Nb4Cr4CN3 (space group Amm2), neutral O interstitial, 24-atom cell, from the pure elements; MS-PBEl (remark: doubtful: it includes the strain energy of another functional's geometry); E_f 2.24 eV
Au₂O₅Ru (space group I4mm, No. 107); r2SCAN+D3(BJ); unit-cell edge length a 6.009 angstrom; cell length c 6.382 angstrom; theoretical density 8.286 g/cm^3; mean distance to the closest neighbouring atom 1.896 angstrom; average bond length from Au to its 4 closest atoms 2.160 angstrom
GeO (space group Imm2, No. 44), ultrathin sheet, 1-layer; rVV10 (remark: doubtful); hole effective mass (harmonic mean over directions) 2.695 m0
Co₂YZn(11-20) (space group R3m, No. 160), 6.0 Å thick layer; HSE06 hybrid DFT (remark: doubtful); vacuum work function 3.68 eV
InNbO₄ (space group P2/c, No. 13), Mo(Nb) center, site fraction 1/4; DFT (PBEsol); M_tot per cell 1 μ_B
Mo₈TaW₂(001) (space group C2/m, No. 12), 17.8 Å thick layer; optPBE-vdW; vacuum work function 4.19 eV
IrSiTa(001) (space group Pnma, No. 62), 7.3 Å thick layer; DFT (PBEsol); DOS within ~0.2 eV of EF 0.628 states/eV per atom
Ag₃Au₂La₄ (space group P-3m1, No. 164), neutral V(Ag) center (11-fold site), 36-atom cell, μi = μi(pure element); AM05 (remark: doubtful: it includes the strain energy of another functional's geometry); E_f 0.63 eV
Br₆Cs₂Tc, thin film exposing the (110) face, about 11 Å thick, orientation given in the ordered crystal's axes, with chlorine in place of the outermost bromine; r2SCAN meta-GGA; DOS within ~0.2 eV of EF 1.534 states/eV per atom
LiO₁₂Sr₄Ta₃ (space group Im-3m, No. 229); SCAN; calculated energy band gap 3.29 eV
Zn6SSe5 (space group Pmm2), Cd substituting for Zn (site 3 of 4), 1 in 24; HISS; calculated max. energy gap near EF 2.865 eV; calculated E_gap (HOMO-LUMO) 2.865 eV
ScAu2Zn2Ga (space group P-3m1), (11-20) surface, 8.9 Å film; r2SCAN+SOC; vacuum work function 4.29 eV
Au₃Ba₂Ga₄Pd (space group P-4m2, No. 115), neutral V(Ba) center, 30-atom simulation cell; r2SCAN meta-GGA; mean outward displacement of first-shell atoms from the defect site -0.051 angstrom; maximum atomic displacement in the host lattice 0.131 angstrom
Se₅SiY₅ (space group C2/m, No. 12); OFR2 (remark: doubtful: it includes the strain energy of another functional's geometry); enthalpy of formation -1.86 eV/atom
Ba₃GeO₅ (space group P-43m, No. 215), Cs(Ba) center, site fraction 1/12; MS-PBEl (remark: doubtful: it includes the strain energy of another functional's geometry); substitutional energy 3.53 eV
Al₃In₂P₄Sb (space group Cm, No. 8); DFT (PBEsol) (remark: without LO-TO splitting); top zone-centre optical mode 424 cm-1
AsCuSr, thin film exposing the (11-20) face, about 8 Å thick, orientation given in the ordered crystal's axes, with antimony in place of the outermost arsenic; DFT (PBEsol); vacuum work function 3.36 eV
Co₂CsP₂ (space group I4/mmm, No. 139); DFT (PBEsol); elastic stiffness c33 87.13 GPa; elastic stiffness c44 37.20 GPa; VRH Poisson's ratio 0.203; vL (polycrystal) 4.737 km s⁻¹; transverse elastic wave velocity in the polycrystal 2.891 km s⁻¹; θD from elastic constants 356.6 K
Br₂Cl₂Fr₃K (space group Cmmm, No. 65); DFT (PBEsol); G_Hill 6.19 GPa; VRH-averaged elastic modulus E 16.13 GPa; highest Gamma-point phonon wavenumber of the calculated cell 130.5 cm-1; energy relative to the composition-weighted average of Fr₃KBr₄ and Fr₃KCl₄ in their Cmmm forms 1.673 meV atom⁻¹; VRH Poisson's ratio 0.304; vL (polycrystal) 2.202 km s⁻¹
211 MAX phase AlCV₂, S(C) center, site fraction 1/8; TM; DOS within ~0.4 eV of EF 0.593 states/eV per atom
InAl2As3 (space group P1), neutral Al-on-In antisite (site 2 of 2), 24-atom cell, from the pure elements; r2SCAN meta-GGA; E_f -0.56 eV
VAgAl2 (space group P4/mmm), (110) surface, 9.7 Å film; r2SCAN+D3(BJ)-ATM; vacuum work function 4.44 eV
Cd₄SSe₃ (space group Pm, No. 6), neutral Cdᵢ center, 32-atom cell, μi = μi(pure element); BLYP (remark: doubtful: it includes the strain energy of another functional's geometry); E_f 2.46 eV
CoMoO₆Te (space group P2₁2₁2, No. 18), ultrathin sheet, 1-layer; PBEsol+SOC (remark: not the ground state); total magnetic moment per atom 0.33 Bohr magnetons per atom